DFT results

NiPtAl₂(1 0 0) surface [P2₁]
functional: RPBE
adsorption energy of OH by RPBE: -0.56 eV
adsorption energy of Cl by RPBE: -1.00 eV
adsorption energy of Cl less that of OH by RPBE: -0.44 eV